Simulation summary

At the rev-vdW-DF2 level, H2O on F-precovered Ir(211) (14.6 F/nm²) (in-plane cell area 1.09 nm²) (remark: the layer has a lower arrangement that the search missed) shows a shortest interfacial O–Ir bond, adsorbate O to surface Ir of 2.10 Å and a d_max(O-H) within the adsorbate of 1.01 Å.